When MgAt<sub>2</sub> in I-42d, tetragonal is calculated with PBEsol, the bulk modulus is 8 GPa.

We ran HSE06@PBE on MgPbSSe in R3m, rhombohedral (-2.4% uniaxial deformation along [0001]) and found that its theoretical bandgap energy is 1.32 eV.

When C<sub>6</sub>H<sub>14</sub>N<sub>2</sub> in P2<sub>1</sub>/c, monoclinic (under biaxial strain of +2.25% in the (001) plane, other dimensions fixed) is calculated with rVV10, the directionally averaged hole effective mass (harmonic mean) is 2.301 mₑ, the strain-induced change in total energy is 0.614 meV per atom and the average in-plane stress (tensile positive) is 0.543 GPa.

We ran BEEF-vdW on VCuAl in P4/nmm, tetragonal ((100) in-plane biaxial strain of -0.5%) and found that its theoretical bandgap energy is 0.00 eV.

When Ag7Ge in Fm-3m is calculated with PBEsol, the ΔH<sub>f</sub> is 0.03 eV atom⁻¹.

As measured, unstrained CoGe2 (phase not stated) has a band gap of 0 eV (metallic, no gap). We ran HSEsol+SOC on CoGe<sub>2</sub> (cobalt digermanide) in P4<sub>2</sub>/mnm, tetragonal ((001) in-plane biaxial strain of +3%) and found that its theoretical bandgap energy is 0.00 eV.

When Sr2MnReO6 in Fm-3m (at 16 GPa) is calculated with BEEF-vdW (remark: doubtful), the electronic density of states near the Fermi level (within about 0.2 eV) is 0.308 states/eV per atom, the near-E<sub>F</sub> spin polarization is -11.07 % and the largest local spin magnetic moment μ<sub>spin</sub> is 2.651 μ_B.

We ran HSE06 on CsBrF6 in R-3m and found that its ΔH<sub>f</sub> is -1.46 eV atom⁻¹.

We ran r2SCAN-L on Mg2AgF5 in Cmcm (+1% biaxial strain in the (001) plane) and found that its theoretical bandgap energy is 2.55 eV.

We ran r²SCAN on InSc<sub>3</sub>N<sub>4</sub> in R3m, rhombohedral (under biaxial strain of +3.6% in the (0001) plane, other dimensions fixed) and found that its m<sub>e</sub>* is 0.29 mₑ.

We ran TM on PbIn2SnO6 in R-3 and found that its m<sub>e</sub>* is 0.29 mₑ.

We ran MACE-MPA-0 (machine-learned potential) on Pb<sub>2</sub>CuO<sub>2</sub>ClBr in I4mm, tetragonal and found that its softest optical mode frequency at q = 0 (negative if unstable) is 36.35 cm^-1.